We ran HSE06 on monoclinic Cs2KNbBr6 in C2/m and found that its calculated energy gap is 1.56 eV. We ran HSE06 on triclinic Cr2Ti3Sn(PO4)6 in P1 and found that its calculated min. direct gap is 1.59 eV and its calculated band gap with SOC is 1.56 eV. When triclinic C13H14N4O3S in P-1 is calculated with r2SCAN+rVV10, the hole mass mh at 19 degrees from [110] is 14 m_e and the hole mass mh at 14 degrees from [101] is 17 m_e. We ran r2SCAN on monoclinic CsLaP4O12 in P21 and found that its r2SCAN gap without SOC is 6.07 eV. When monoclinic TlHg3Cl7 in C2/m is calculated with r2SCAN+rVV10 shifted to the HSE06 gap, the long-wavelength refractive index is 2.01, the high-frequency dielectric constant is 4.04, the 589 nm refractive index is 2.07, the optical birefringence (λ → ∞) is 0.273, the birefringence at 589 nm is 0.303 and the V-number is 23. We ran r2SCAN+U on trigonal HgInNpI6 in P312 and found that its volume per atom is 52.5 Å³ per atom. When hexagonal La3RhGa3Si2 in P-62m is calculated with r2SCAN, the elastic constant C11 is 104 GPa, the elastic constant C12 is 54.5 GPa, the elastic constant C13 is 58.3 GPa, the elastic constant C33 is 162 GPa and the elastic constant C44 is 66.6 GPa. We ran r2SCAN with spin–orbit coupling on C16H10BrNO2 in P-1 and found that its spin splitting ΔEVB is 0.00 meV, its valence-band spin-splitting strength αv is 0.00 eV Å, its conduction-band spin splitting is 0.00 meV and its conduction band spin splitting parameter αc is 0.00 eV Å. When tetragonal Pt7SnSi2 in I4/mmm is calculated with r2SCAN, the formation enthalpy is -0.63 eV per atom. We ran r2SCAN on rhombohedral SrNiRhCu in R3m and found that its hyperbolic window width is 0.00 eV and its average imaginary part of the interband relative permittivity (800–2500 nm) is 32. We ran r2SCAN on hexagonal Ti5Sn3As in P63/mcm and found that its n(As 4s) per atom summed over filled states is 1.6, its occupied As 4s band centre relative to EF is -12.21 eV, its n(As 4p) per atom summed over filled states is 3.7 and its occupied As 4p band centre relative to EF is -4.41 eV. When monoclinic ZrGeF6 in P2/c is calculated with r2SCAN+rVV10 shifted to the HSE06 gap, the photon energy at which the direct absorption coefficient reaches 1 μm⁻¹ is 5.94 eV, the calculated absorption threshold measured from the band-gap energy is 0.13 eV, the photon energy at which the direct absorption coefficient reaches 10 μm⁻¹ is 6.15 eV, the direct absorption coefficient at 589 nm is 0.00 per μm and the ideal solar cell efficiency for a 0.5 μm thick absorber with direct absorption only is 0.0 %. We ran r2SCAN+U on AgMgCrF6 in P-31c and found that its Pugh's ratio B/G is 3.02, its vl is 4.49 km/s, its vt is 2.15 km/s, its average speed of sound is 2.42 km/s, its θ_Debye is 303 K and its minimal lattice thermal conductivity (k_min) is 0.86 W/(m·K). When Ge2SeS3 in Cm is calculated with r2SCAN+rVV10, the elastic constant C11 is 21.9 GPa, the elastic constant C12 is 2.7 GPa, the elastic constant C13 is 2.8 GPa, the elastic constant C22 is 128 GPa, the elastic constant C23 is 2.0 GPa and the elastic constant C33 is 20.3 GPa. We ran r2SCAN on orthorhombic Sc4PS2 in Cmcm and found that its G-modulus is 50.2 GPa, its Young's modulus (Y) is 129 GPa, its Poisson's ratio (μ) is 0.29, its theoretical density is 3.49 g cm⁻³, its bulk modulus −V(∂P/∂V) is 101 GPa and its universal anisotropy index A^U is 0.59. When rhombohedral Y8PtSe3S4 in R-3m is calculated with r2SCAN, the plasma frequency is 2.58 eV, the root mean square (RMS) electron velocity on the Fermi surface is 3.98 ×10⁵ m/s, the ρ0λ product is 33.8 ×10⁻¹⁶ Ω m², the ωp,min is 2.27 eV, the plasma frequency along the direction where it is highest is 2.73 eV and the resistivity–mean free path product along the best axis is 30.1 ×10⁻¹⁶ Ω m². We ran r2SCAN on tetragonal PdAu6Zn in I4/mmm and found that its Zn quadrupolar coupling magnitude is 0.564 MHz and its maximum zinc nuclear quadrupole resonance (NQR) frequency is 0.169 MHz. We ran r2SCAN on NaTlHgF6 in P42nm and found that its n(F 2p) per atom summed over filled states is 5.7 and its VBM-referenced center of mass of the occupied F 2p partial DOS is -2.13 eV. We ran r2SCAN on hexagonal BaPd2Au3 in P6/mmm and found that its average atomic basin volume of barium from Bader analysis is 24.4 Å³, its average atomic basin volume of palladium from Bader analysis is 18.1 Å³ and its average atomic basin volume of gold from Bader analysis is 21.5 Å³. We ran r2SCAN on monoclinic Ba3Ga4Ge4 in C2/m and found that its imaginary part of the interband dielectric function at 3 eV is 16 and its imaginary part of the interband dielectric function at 5 eV is 7.4. When tetragonal PtRuO4 in I41md is calculated with r2SCAN, the calculated min. direct gap is 0.51 eV and the calculated band gap with SOC is 0.14 eV. When Eu(SO4)Cl in P21/c is calculated with HSE06, the calculated energy gap is 1.36 eV. When rhombohedral Fr2Cu3ZrF12 in R-3m is calculated with r2SCAN, the Cu-site μ_spin magnitude (incl. SOC) is 0.75 Bohr magnetons and the net μ_spin (SOC) is 1.00 μB per formula unit. When Sb2Se3 (amorphous) is measured, the refractive index is 3.285 (at 1550 nm, ellipsometry) and the refractive index is 3.66 (at 800 nm, ellipsometry). We ran r2SCAN+rVV10 shifted to the HSE06 gap on orthorhombic antimony selenide in Fdd2 and found that its refractive index along the a axis at 589 nm is 4.44, its b-axis refractive index at 589 nm is 2.97 and its refractive index along the c axis at 589 nm is 4.25.